{"formula": "aqueous equilibrium [HfCl(H2O)7]³⁺ + Cl⁻ ⇌ [HfCl2(H2O)5]²⁺ + 2 H2O", "xc": "DLPNO-CCSD(T)/CBS//B3LYP-D4 plus ωB97M-V/SMD solvation with no outer waters", "remark": "the same calculation in ωB97M-V/SMD missed its lab check; the method's mean absolute error on like measurements is 9.5 log units", "log K for binding at 25 °C": 10.9}
{"formula": "reaction [Sn(H2O)5]²⁺ + C2H3N3 ⇌ [Sn(C2H3N3)(H2O)3]²⁺ + 2 H2O in aqueous solution", "case": "ligand, in any protonation state: 1,2,4-triazole", "xc": "ωB97M-V/SMD//B3LYP-D4 with no outer waters", "remark": "this method missed its lab check; the method's mean absolute error on like measurements is 8.1 log units", "log K for binding at 25 °C": 1.2, "ΔG° of reaction at 25 °C [kJ/mol]": -6.6}
{"formula": "the aqueous equilibrium [Co(H2O)6]²⁺ + C4H4O5²⁻ ⇌ [Co(C4H4O5)(H2O)3] + 3 H2O", "case": "ligand, in any protonation state: L-malate", "xc": "r2SCAN-D4/SMD//B3LYP-D4 with 12 explicit outer waters", "remark": "the same calculation in ωB97M-V/SMD missed its lab check; the method's mean absolute error on like measurements is 1.9 log units", "log K for binding at 25 °C": 8.6}
{"formula": "ligand exchange [Ca(H2O)8]²⁺ + SO4²⁻ ⇄ [Ca(SO4)(H2O)5]⁰ + 3 H2O in aqueous medium", "case": "ligand, in any protonation state: sulfate", "xc": "r2SCAN-D4/SMD//B3LYP-D4 with 12 explicit outer waters", "remark": "the same calculation in ωB97M-V/SMD missed its lab check; the method's mean absolute error on like measurements is 1.9 log units", "log K for binding at 25 °C": 3.4}
{"formula": "ligand substitution reaction [Ga(H2O)6]³⁺ + CH5N → [Ga(CH5N)(H2O)5]³⁺ + H2O in water", "case": "ligand, in any protonation state: methylamine", "xc": "ωB97M-V/SMD//B3LYP-D4 with 12 explicit outer waters", "remark": "this method missed its lab check; the method's mean absolute error on like measurements is 1.8 log units", "log K for binding at 25 °C": 6.8, "ΔG° of reaction at 25 °C [kJ/mol]": -38.9}
{"formula": "the aqueous equilibrium [Al(H2O)6]³⁺ + NH2OH ⇌ [Al(NH2OH)(H2O)5]³⁺ + H2O", "case": "ligand, in any protonation state: hydroxylamine", "xc": "DLPNO-CCSD(T)/CBS//B3LYP-D4 plus ωB97M-V/SMD solvation with no outer waters", "remark": "the same calculation in ωB97M-V/SMD missed its lab check; the method's mean absolute error on like measurements is 9.5 log units", "log K for binding at 25 °C": 4.8}
{"formula": "aqueous complexation reaction [Zn(H2O)6]2+ + C2H3N3 = [Zn(C2H3N3)(H2O)5]2+ + H2O", "case": "ligand, in any protonation state: 1,2,3-triazole", "xc": "ωB97M-V/SMD//B3LYP-D4 with no outer waters", "remark": "this method missed its lab check; the method's mean absolute error on like measurements is 8.1 log units", "log K for binding at 25 °C": 0.1, "ΔG° of reaction at 25 °C [kJ/mol]": -0.6}
{"formula": "aqueous complexation reaction [Fe(H2O)6]³⁺ + CH2N5⁻ = [Fe(CH3N5)(OH)(H2O)4]²⁺ + H2O", "case": "ligand, in any protonation state: 5-aminotetrazolate", "xc": "PBE0-D3(BJ)/SMD//B3LYP-D4 with no outer waters", "remark": "the same calculation in ωB97M-V/SMD missed its lab check; the method's mean absolute error on like measurements is 8.8 log units", "log K for binding at 25 °C": 19.7}
{"formula": "aqueous reaction of [Cu(H2O)4]⁺ with C7H6N2 to form [Cu(C7H6N2)(H2O)2]⁺ and 2 H2O", "case": "ligand, in any protonation state: benzimidazole", "xc": "ωB97M-V/C-PCM//B3LYP-D4 with no outer waters", "remark": "the same calculation in ωB97M-V/SMD missed its lab check", "log K for binding at 25 °C": 6.7}
{"formula": "the aqueous equilibrium [Fe(H2O)6]³⁺ + CN⁻ ⇌ [Fe(CN)(H2O)5]²⁺ + H2O", "case": "ligand, in any protonation state: cyanide", "xc": "r2SCAN-D4/SMD//B3LYP-D4 with no outer waters", "remark": "the same calculation in ωB97M-V/SMD missed its lab check; the method's mean absolute error on like measurements is 8.8 log units", "log K for binding at 25 °C": 13.6}
{"formula": "the aqueous equilibrium [La(H2O)9]³⁺ + C2H6O7P2²⁻ ⇌ [La(C2H6O7P2)(H2O)6]⁺ + 3 H2O", "case": "ligand, in any protonation state: 1-hydroxyethane-1,1-diphosphonate", "xc": "r2SCAN-D4/SMD//B3LYP-D4 with 12 explicit outer waters", "remark": "the same calculation in ωB97M-V/SMD missed its lab check; the method's mean absolute error on like measurements is 1.9 log units", "log K for binding at 25 °C": 8.9}
{"formula": "[Zn(H2O)6]²⁺ + NO2⁻ = [Zn(NO2)(H2O)4]⁺ + 2 H2O (aqueous)", "case": "ligand, in any protonation state: nitrite", "xc": "PBE0-D3(BJ)/SMD//B3LYP-D4 with no outer waters", "remark": "the same calculation in ωB97M-V/SMD missed its lab check; the method's mean absolute error on like measurements is 8.8 log units", "log K for binding at 25 °C": 4.7}